Calculated properties

| Compound | Symmetry | System | Theory | Result | experimental value |
|---|---|---|---|---|---|
| BaGeP₃ | Cmcm | - | DFT-r2SCAN | theoretical density 3.80 g/cc; crystal binding energy relative to isolated atoms 3.78 eV atom⁻¹ | - |
| Ti₂NiB₃ | Cmcm | - | DFT-r2SCAN | theoretical density 5.47 g/cc; formation energy with respect to competing phases 25 meV/atom; crystal binding energy relative to isolated atoms 6.35 eV atom⁻¹; N(E_F) 0.28 per eV per atom | - |
| Cr₂P | Pnma | - | DFT-PBEsol | theoretical density 6.53 g/cc; formation energy with respect to competing phases 44 meV/atom; N(E_F) 0.88 per eV per atom | - |
| Cu₄SnTe₄ | C2/m | - | r²SCAN+rVV10 | theoretical density 6.51 g/cc; formation energy with respect to competing phases 42 meV/atom; crystal binding energy relative to isolated atoms 3.43 eV atom⁻¹; N(E_F) 0.27 per eV per atom | - |
| RhTi₄N₃ | R3̄m | - | DFT-r2SCAN | theoretical density 6.41 g/cc; formation energy with respect to competing phases 68 meV/atom; crystal binding energy relative to isolated atoms 6.42 eV atom⁻¹; N(E_F) 0.49 per eV per atom | - |
| TiTaO₃ | P1 | - | r²SCAN+U | theoretical density 7.83 g/cc; formation energy with respect to competing phases 61 meV/atom; N(E_F) 0.14 per eV per atom | - |
| Zr₂Co₁₂P₇ | P6̄ | - | DFT-r2SCAN | theoretical density 7.66 g/cc; formation energy with respect to competing phases -7 meV/atom; crystal binding energy relative to isolated atoms 5.10 eV atom⁻¹; N(E_F) 0.34 per eV per atom | - |
| BiGa₂O₅ | Pc | - | r²SCAN+rVV10 | theoretical density 7.96 g/cc; formation energy with respect to competing phases 35 meV/atom; crystal binding energy relative to isolated atoms 4.60 eV atom⁻¹ | - |
| Sr₃LaScN₄ | P1̄ | - | DFT-r2SCAN | theoretical density 4.80 g/cc; formation energy with respect to competing phases 33 meV/atom; crystal binding energy relative to isolated atoms 4.78 eV atom⁻¹ | - |
| (O₂)Al₂F₈ | I4₁ | - | r²SCAN+rVV10 | theoretical density 3.26 g/cc; formation energy with respect to competing phases 77 meV/atom; crystal binding energy relative to isolated atoms 4.26 eV atom⁻¹ | - |
| Cu₂GaGe | P3m1 | no spin | DFT-r2SCAN | theoretical density 7.14 g/cc; crystal binding energy relative to isolated atoms 3.65 eV atom⁻¹; N(E_F) 0.208 per eV per atom | - |
| B2 CoAl | - | - | DFT-r2SCAN | theoretical density 6.27 g/cc; formation energy with respect to competing phases -98 meV/atom; crystal binding energy relative to isolated atoms 4.70 eV atom⁻¹; N(E_F) 0.18 per eV per atom | density 6.07 g/cm³ (pycnometric) |